{"compound": "Nb4Fe3", "space_group": "P6/mmm, #191", "system": "(10-12) face", "method": "DFT (r2SCAN)", "vacuum work function [eV]": 4.02}
{"compound": "L12 ZrIr3", "space_group": "Pm-3m", "system": "(221) surface", "method": "DFT (r2SCAN)", "vacuum work function [eV]": 4.47}